Computed values

DFT (r2SCAN) gives Sb substituting for As (4-fold site) in BaCo6As4 (I4/mmm) (1 out of 16) a lattice constant a of 3.800 Å, a lattice constant c of 24.01 Å, a mean distance from the doped site to its 4 nearest neighbours of 2.438 Å and a change in volume per atom of 1.281 %.